Computed values

harmonic transition-state theory on rev-vdW-DF2 run on WO₂Cl₂(ads) → WOCl₂(ads) + O(ads) on tetragonal WSi₂(112) (Si termination, Si precoverage 14.5 nm⁻²), 1.24 nm² of surface per periodic cell (remark: this method missed its lab check on clean surfaces' barriers; the saddle has no imaginary mode on a rigid slab; the search may have missed a lower arrangement of the layer; the saddle is mainly another motion than the bond's breaking; may be too fast, as any rise to the separated fragments isn't counted) finished: log10 of the reactive sticking probability at 300 °C = 0.0
r2SCAN+rVV10//rev-vdW-DF2 run on the reaction Al(N(CH3)2)(hfac)* → Al(N(CH3)2)* + hfac* on Al/Cu-terminated θ-CuAl2(101), hfac: hexafluoroacetylacetonate (remark: the same calculation in rev-vdW-DF2 missed its lab check; the surface itself rearranges; a much lower path may exist; DFT didn't follow the whole path) finished: transition-state energy relative to the adsorbed reactant = 1.85 eV
r2SCAN meta-GGA run on amorphous In-Ga mixed oxide with a molar In-to-Ga ratio of 1:2, O atom (bonded to 4 In; 3.44 Å from the defect) at an O vacancy (charge +2; the missing O was bonded to 2 In and 1 Ga; nearest metals In at 2.2 Å, In at 2.3 Å, Ga at 2.8 Å, Ga at 3.3 Å and Ga at 3.5 Å) (remark: such values missed their lab check; a learned potential made the glass; includes a lasting rearrangement of the glass) finished: ¹⁷O quadrupole coupling constant (C_Q) = 4.82 MHz, quadrupolar asymmetry = 0.15
LAK on r2SCAN geometries run on InSb (space group F-43m) doped with 2.3×10²⁰ cm⁻³ Se occupying 1.56% of the Sb sublattice, periodic impurity array (q = 0), undoped r2SCAN+rVV10 latt. params., w/o SOC (remark: the same calculation in HSE06 missed its lab check; the band is ill-defined at some k-points; the Fermi level is uncertain; the sampled k-points may miss some valleys) finished: E_F − E_V = 1.090 eV, blue shift of the absorption edge = 0.790 eV
LAK on r2SCAN geometries run on Ga₂O₃ in the amorphous phase, Ga atom (bonded to 4 O; 3.02 Å from the defect) at an O vacancy (charge +2; the missing O was bonded to 3 Ga; nearest metals Ga at 2.1 Å, Ga at 2.2 Å, Ga at 3.0 Å, Ga at 3.1 Å and Ga at 3.3 Å) (remark: such values missed their lab check; a learned potential made the glass) finished: ⁷¹Ga NMR quadrupolar coupling parameter C_Q = -18.7 MHz
PBEsol ΔSCF on r2SCAN+rVV10 geometries run on adsorbate-free Co (0001) facet, N atom (in C6H14N; bonded to 2 C, and to 2 Co of the surface) of the adsorbed product of the step SiH3(NiPr2) → SiH3* + NiPr2*, adsorbed at a surface density of 1.19 × 10¹⁴ per cm² (remark: not checked against measurements; the product may have lower forms) finished: ΔBE(N 1s) vs. N bonded to 2 C and Si in SiH₃(NiPr₂)(g) (adsorbate-free surface work function added) = -0.85 eV
r2SCAN molecular dynamics run on freestanding monolayer h-BN, one impact of a neutral 25 eV Ar atom, polar angle 0°, impact parameter 0.71 Å relative to the outermost B and 0.73 Å relative to the outermost N, 0 K, depth referenced to the highest host atom (negative above) (remark: one trajectory, not a mean) finished: depth of the impinging particle after 1.2 fs of simulation time = -3.42 Å, depth of the impinging particle after 7.1 fs of simulation time = -2.77 Å, depth of the impinging particle after 13 fs of simulation time = -2.13 Å, depth of the impinging particle after 20.4 fs of simulation time = -1.42 Å, depth of the impinging particle after 24.6 fs of simulation time = -1.13 Å, depth of the impinging particle after 42.6 fs of simulation time = -0.79 Å
HSE06 hybrid DFT run on C dangling bond (backed by three Si, a C adatom over a second-layer C) with added H near the interface of nitrided SiO2 on the polar faces of 4H-SiC, 0.4 Å inside the nitrided a-SiO₂ layer from interface 1, the (0001) Si face of 4H-SiC (remark: one site in one model; shallow levels aren't counted; a lower structure may be missing; the defect moves or rebonds away from this site; a nearby site is lower; a lower state of another sort isn't counted) finished: stable charge state at the VBM of 4H-SiC = 2 e, equilibrium charge state at E_F = E_C in 4H-SiC = 0.00 e
PBE0-D3(BJ) on r2SCAN+rVV10 geometries run on GeSe₂ glass, one Ne atom (remark: not checked against measurements; a learned potential made the glass) finished: median lowest-site insertion energy E_ins (5 cells, free-gas reference, negative = bound) = -0.07 eV
r2SCAN meta-GGA run on amorphous mixed oxide of indium, gallium and zinc in the atomic proportions 1:3:6, Ga atom (bonded to 4 O; 3.45 Å from the defect) at an O vacancy holding one H (charge -1; as H on metal; the missing O was bonded to 2 Ga and 2 Zn; nearest metals Zn at 1.8 Å, Zn at 2.2 Å, Ga at 2.7 Å, Ga at 3.1 Å and Ga at 3.4 Å) (remark: not checked against measurements; a learned potential made the glass; it may ionize in a larger cell; metals trap two of the electrons, and in HSE06 such forms are almost never as stable as charge +1; without the cell's charged background, about 0.2 eV higher per unit of positive charge; with the core hole its sign may differ) finished: Ga 1s XPS binding energy shift (initial-state approximation) referenced to the mean of all Ga sites in the defect-free film = -0.46 eV, defect-induced initial-state shift in the Ga 1s binding energy of the same atom = -0.08 eV
r2SCAN meta-GGA run on Ni3Si (space group Pm-3m), Re migration by the interstitial mechanism finished: rhenium Bader net charge in the minimum-energy state = 0.06 e, m_Re, lowest-energy state = 0.55 μB, defect-induced volume change upon relaxation, lowest-energy state = 24.4 Å^3, shortest Re-Ni distance in the lowest-energy state = 2.52 Å, shortest Re-Si distance in the lowest-energy state = 2.57 Å
r2SCAN meta-GGA run on Pb-doped 3C-SiC (F-43m, 7.6×10²⁰ cm⁻³, 1.56% of C sites substituted), periodic neutral impurities, r2SCAN lattice of the undoped host, spin-orbit coupling neglected (remark: not checked against measurements) finished: doping-induced shift of the lowest level of the split conduction band edge = -0.226 eV, spectral weight of the lowest sublevel of the split CBM = 32 %, ΔE of the second-lowest split CBM level (doped minus undoped) = 0.067 eV, unfolded spectral weight of the second-lowest component of the split conduction band minimum = 65 %